First-principles data

* amorphous ternary oxide containing indium and gallium in a mole ratio of 1 to 5, Ga atom (bonded to 4 O at 1.86 to 1.90 Å), defect-free, quenched sample 7: DFT (r2SCAN) (remark: such values missed their lab check; a learned potential made the glass) ⁷¹Ga quadrupolar coupling constant C_Q 18.2 MHz, quadrupolar asymmetry parameter η_Q 0.34
* carbon-doped ZrO2, monoclinic P21/c polymorph, 3.12% anion-site substitution, 3.12% of O sites vacant as compensation, stress-free, Zr32C2O60 cell: HSE06 on r2SCAN+rVV10 geometries (remark: not checked against measurements) highest occupied level relative to that of the polar Pca2_1 phase, aligned at the anions -0.14 eV, ΔE_C relative to the polar Pca21 phase (aligned at the anions) 0.01 eV
* non-crystalline Ga2O3, O atom (bonded to 3 Ga at 1.82 to 2.00 Å), defect-free, quenched sample 5: HSE06 on r2SCAN geometries (remark: such values missed their lab check; a learned potential made the glass) ¹⁷O quadrupolar coupling constant C_Q 6.11 MHz
* Co substituting for Si at the coincidence interface of tetragonal WSi2(110) with Si-terminated 3C-SiC(111), one solute atom per 0.71 nm², matched at 4:9 surface cells, rotated by 0.2°, SiC strained by -1.7% and -2.5%: RPBE (remark: the same calculation in r2SCAN missed its lab check; an idealized interface, with no sites tried inside the SiC) ΔW_sep per solute atom (Rice-Wang), solute on the WSi2 fracture surface, negative for embrittlement -0.31 eV
* HfF4(-111), reaction Hf* + F* + Si(CH3)3(OCH3)(g) → Hf(OCH3)* + SiF(CH3)3(g) at a top Hf atom (originally bonded to 6 F), 1.78 nm² cell: rev-vdW-DF2//r2SCAN+rVV10 (remark: not checked against measurements) reaction energy of the ligand's uptake -0.48 eV
* α-quartz silicon(IV) oxide, phosphorus substitutional on silicon paired with a gallium substitutional on silicon, charge +1, spin 1/2, about C1 symmetry, nucleus: O with 1 Si at 1.60 Å and 1 Ga at 1.75 Å, 2.92 Å from the atom with the most spin: hybrid DFT (HSE06) (remark: HSE06, which gave the structure, may spread the hole too far) ¹⁷O isotropic hyperfine coupling constant -1.27 MHz, ¹⁷O anisotropic hfi parameter (A∥ − a)/2 -11.1 MHz, C_Q(¹⁷O) -5.71 MHz, electric field gradient asymmetry parameter 0.59, ∫(ρ↑ − ρ↓) dV over the atom's Voronoi cell 0.062 electrons, net s-electron spin within the atom's projector augmented-wave sphere 0.001 electrons
* bare (110)-oriented RuO2 surface, ordered monolayer of the amine C18H39N (R-NH2 → RNH2*, R = octadecyl), 5.1 molecules per nm², 2 per cell: rev-vdW-DF2 (remark: this kind of calculation missed its lab check; r2SCAN+rVV10's magnetism here may be an artefact; such tilts were far too large; without spin, though the layer may be magnetic) average tail tilt angle from the surface normal 25.5 degrees
* the reaction Hf(cyclo[CCHCHCHCH])Cp(NH)* → Hf(cyclo[CCHCHCHCH])(Cp)* + NH* on Hf/N-terminated HfN(100): harmonic transition-state theory on RPBE//rev-vdW-DF2 log10 of the forward rate constant in s⁻¹ at 200 °C -11.6, log10 of the forward rate constant in s⁻¹ at 300 °C -7.5, log10 of the forward rate constant in s⁻¹ at 400 °C -4.6, log10 of the reverse reaction rate per site in s⁻¹ at unit coverages and 300 °C 5.8
* wurtzite gallium mononitride, arsenic substitutional on nitrogen paired with an arsenic substitutional on nitrogen, charge +1, spin 1/2, about Cs symmetry, nucleus: Ga with 3 N at 1.92 Å and 1 As at 2.34 Å, 2.34 Å from the atom with the most spin, mean of 2 alike: PBEsol on HSE06 geometries ⁶⁹Ga quadrupole coupling constant 25.6 MHz, ∫(ρ↑ − ρ↓) dV over the atom's Voronoi cell 0.065 electrons
* antipolar orthorhombic (Pbca) Hf0.5Zr0.5O2 with Y on 9.38% of the cation sites and V on 9.38% of the cation sites, stress-free, one quasi-random Hf13Zr13Y3V3O64 cell: r2SCAN+rVV10 effective coordination number of V 5.1, mean bond length around V 1.900 Å, effective coordination number of O 3.3, mean bond length around O 2.107 Å
* scission of surface-bound SiBrCH3 into surface-bound CH3 and SiBr on W(110): harmonic transition-state theory on RPBE//rev-vdW-DF2 (remark: the path may rise further; only an estimate, as no saddle converged) log10 of the forward rate constant in s⁻¹ at 200 °C 11.9, log10 of the forward rate constant in s⁻¹ at 300 °C 12.2, log10 of the forward rate constant in s⁻¹ at 400 °C 12.4, log10 of the reverse reaction rate per site in s⁻¹ at unit coverages and 300 °C -16.5
* amorphous indium gallium zinc oxide with an atomic ratio of In:Ga:Zn = 3:1:1, O atom (of those within 4 Å) whose 1s level changes most at interstitial H (charge -1): HSE06 ΔSCF on r2SCAN geometries (remark: not checked against measurements; a learned potential made the glass; without the cell's charged background, about 0.2 eV higher per unit of positive charge; some sites aren't minima in HSE06; some sites include a lasting rearrangement of the glass; most sites probably have a lower form) average O 1s binding energy shift of 32 sites with respect to the O average in the defect-free film -0.46 eV, XPS binding-energy shift of O 1s from the oxygen average in the defect-free film (lowest value among 32 sites) -1.21 eV, E_b(O 1s, highest of 32 sites) − E_b(O 1s, defect-free film mean) 0.72 eV, mean O 1s binding-energy shift of the 3 sites coordinated by 2 In and 1 Ga, referenced to the mean for O in the defect-free film -0.36 eV, mean O 1s binding-energy shift of the 4 sites coordinated by 2 In and 1 Zn, referenced to the mean for O in the defect-free film -0.87 eV, mean O 1s binding-energy shift of the 3 sites coordinated by 3 In and 1 Zn, referenced to the mean for O in the defect-free film -0.62 eV
* tetragonal P4mm BaTiO3(001) ferroelectric capacitor with Pt(001) electrodes under short-circuit boundary conditions, 17 cation planes thick, ending in BaO, fcc Pt strained to fit the film, abrupt single-domain model, with Pb in place of all the outermost cations at its top interface, polarized away from the top interface, at the interface that the polarization points toward: r2SCAN+rVV10 (remark: not checked against measurements) out-of-plane separation Δz between the film's outermost cations and the electrode's terminating plane 3.13 Å, buckling Δz of the first electrode plane 0.05 Å, σ_Bader (electrode half next to the interface) -1.69 e/nm², mean QTAIM charge of the outermost O atoms in the film -1.23 e, largest outward offset of the film's O from its terminal cation layer -0.17 Å
* molybdenum hemicarbide (Pbcn), platinum substitutional on molybdenum: PBEsol on r2SCAN geometries (remark: not checked against measurements) solution energy of Pt relative to bulk Pt and bulk Mo 1.62 eV
* glassy La2O3, reaction La-O + NH3 → La-NH2 + H-O of one molecule with one La-O bond, at one 2.36 Å bond picked as typical, with the attacked La bonded to 6 O, and the leaving O to 4 La at angles of 100°, 120° and 133° to the bond, in the product: r2SCAN+rVV10 (remark: a learned potential made the glass; other bonds change too; the attacked bond doesn't fully break) q_Bader(attacked La) 2.04 e, q_Bader(leaving O) -1.40 e, Bader effective charge of the N atom originating from the molecule -1.50 e, Bader charge q(H) of the transferred atom 0.62 e
* a Si vacancy with added 3 H near the interface of SiO2 on the polar faces of 4H-SiC, 0.7 Å into the 4H-SiC from interface 1, the Si face, (0001), of 4H-SiC against SiO2: HISS (remark: one site in one model; shallow levels aren't counted; the passivant doesn't stay bonded at the defect; the defect moves or rebonds away from this site; includes a wider rearrangement of the stack; its rebonding leaves an atom further out short of a bond; its depth differs with its charge) equilibrium charge state for E_F = E_VBM of 4H-SiC 4 e, equilibrium charge state at E_F = E_C in 4H-SiC -1 e
* hafnium(IV) carbide (Fm-3m), vacancy-mediated migration of chromium, on Hf's site, paired with a vacancy of Hf: DFT (r2SCAN) q_Bader(Cr) at the transition state 1.34 e, Cr magnetic moment at the saddle point 2.03 Bohr magnetons, V_rel (saddle point) -1.5 Å3, shortest Cr-C interatomic distance at the saddle point 2.07 Å
* amorphous indium gallium zinc oxide with an atomic ratio of In:Ga:Zn = 2:1:3, In atom (bonded to 5 O and 1 H; to 5 O without the defect; 1.89 Å from the defect) at interstitial H (charge -1; as H on metal; nearest metals Zn at 1.6 Å, In at 1.9 Å, Zn at 2.4 Å, Zn at 2.5 Å and Ga at 2.9 Å): DFT (r2SCAN) (remark: not checked against measurements; a learned potential made the glass; usually not the lowest form at this charge; without the cell's charged background, about 0.2 eV higher per unit of positive charge; with the core hole its sign may differ) initial-state In 1s core-level shift (CLS) from the mean In binding energy in the defect-free film -0.06 eV, In 1s binding energy shift without final-state effects, relative to the same atom in the absence of the defect -0.23 eV
* Co-doped Σ5 (001) twist grain boundary in fcc Ir, substituting for Ir 1.2 Å from the boundary plane, one solute atom per 0.74 nm²: DFT (r2SCAN) (remark: this method missed its lab check) ΔE_seg (bulk Ir substitutional reference, negative = exothermic segregation) -0.06 eV
* the gas-phase dissociation Mg(NH2)(NHtBu) → Mg(NH2) + NHtBu: B2GP-PLYP-D3(BJ)//ωB97X-D3(BJ) (remark: not checked against measurements) dissociation energy at 0 K 3.32 eV
* antipolar orthorhombic (Pbca) Hf0.5Zr0.5O2 with Eu on 6.25% of the cation sites and compensating vacancies on 1.56% of the O sites, stress-free, one quasi-random Hf15Zr15Eu2O63 cell: r2SCAN+rVV10 effective coordination number of Eu 6.4, mean bond length around Eu 2.303 Å, effective coordination number of Hf 6.8, mean bond length around Hf 2.133 Å, effective coordination number of Zr 6.7, mean bond length around Zr 2.146 Å
* magnesium monoxide (Fm-3m), vacancy on the oxygen sublattice paired with a fluorine substitutional on oxygen, in the lowest form on its migration path: DFT-PBEsol (remark: the pair may not be bound; not checked against measurements) lowest eigenvalue of the elastic dipole tensor in charge state +3, with the Fermi level at the VBM (positive for lattice expansion) 9.2 eV, intermediate principal value of the elastic dipole tensor (positive = expansive) for charge state +3, Fermi level at the VBM 11.9 eV, P_max(q = +3, E_F = E_VBM), largest eigenvalue of the elastic dipole tensor (positive = expansion) 11.9 eV
* IrSi (Pnma), P trapped at a vacancy of Ir, P next to 5 Ir, one Si atom moved from its own site to a site of Ir, including the vacancy's formation, P taken from PH3 with release of H2, removed Ir referred to the pure element: DFT (r2SCAN) (remark: not checked against measurements) solution energy E_sol excluding zero-point energy 1.98 eV, zero-point-corrected energy of solution ΔE_sol 1.80 eV
* added Ga atom in a-WSi2, relaxed from the largest voids, mean over sites: PBEsol on r2SCAN geometries (remark: the same calculation in r2SCAN missed its lab check; a learned potential made the glass; other atoms move most in some hops; single hops understate the barrier to diffusion) activation energy of the lowest-barrier elementary jump 0.64 eV, saddle-point solution energy of the lowest-barrier hop vs. bulk Ga 1.08 eV
* gallium monoarsenide (F-43m), Cr_Ga at the perfect screw dislocation, Burgers vector 1/2⟨110⟩, line along ⟨110⟩, core structure: glide set, reconstructed with a double period, one defect per 16.0 Å of line: DFT (r2SCAN) d_NN(Cr) at the dislocation core, q = -1 2.49 Å, net atomic charge of Cr at the dislocation core from Löwdin population analysis, charge state -1 0.83 e, Hirshfeld magnetic moment of Cr at the dislocation core in charge state -1 3.68 Bohr magnetons, distance from the dislocation core center to the most stable site, q = -1 2.8 Å, excess Voronoi volume, in the undecorated dislocation core, of the lowest-energy site for defect charge -1 5.6 %
* bare Rh(111), surface Rh atom (bonded to 9 Rh, and to N of the adsorbate; 0.1 Å above the adsorbate-free surface's top heavy atom) beside the adsorbed product of the step NH3 → NH2* + H* (NH3 dissociates at a bond to H), coverage 1.01 per nm²: r2SCAN+rVV10 (remark: the product may have lower forms) shortest Rh-Rh bond distance 2.63 Å, maximum bond distance r_max(Rh–Rh) 2.74 Å, Rh–N bond length to the adsorbate 2.04 Å
* an adatom of Ca on free-standing monolayer 2H-WS2: hybrid DFT (HSE06) (remark: such values missed their lab check) ε(+2/+1) − E_v 0.60 eV, E_c − ε(+2/+1) 1.76 eV, (+2/+1) transition level referenced to vacuum -5.51 eV
* amorphous Ga-Zn oxide (Ga:Zn = 5:1), O atom (bonded to 3 Ga; 2.90 Å from the defect) at interstitial H (charge -1; as a hydroxyl; nearest metals Zn at 2.3 Å, Ga at 2.3 Å, Ga at 2.4 Å, Ga at 2.7 Å and Ga at 3.0 Å): LAK on r2SCAN geometries (remark: such values missed their lab check; a learned potential made the glass; metals trap two of the electrons; includes a lasting rearrangement of the glass) ¹⁷O quadrupolar coupling constant C_Q 5.65 MHz
* gas-phase dissociative electron attachment e⁻ + P(OH)(OiPr)2 → P(OH)(OiPr) + OiPr⁻: B2GP-PLYP-D3(BJ)//ωB97X-D3(BJ) (remark: not checked against measurements) thermochemical onset at 0 K 2.26 eV
* clean (100) face of silicon with p(2×2)-ordered buckled dimers, band of the Si-O stretch of O bonded to Mo and Si (one mode per cell) at the reacting site after the step MoO2Cl2 → MoO2Cl* + Cl*, 1.2 nm² cell: DFT-PBEsol (remark: the product may have lower forms) bond length averaged over the stretching bonds 1.689 Å
* WOCl4 adsorbed on TiN(111) with a full monolayer of NH at the next N lattice sites, coverage 1.08 per nm², intact: r2SCAN+rVV10 (remark: not checked against measurements; an idealized termination) binding energy to the surface (negative if bound) -2.17 eV
* H-occupied O vacancy in amorphous In-Sb oxide with In:Sb = 5:1, mean over sites, Fermi level at the conduction band minimum, against ½O2 and ½H2: hybrid DFT (HSE06) (remark: a learned potential made the glass; not checked against measurements) energy required to form the defect in charge state +1 2.62 eV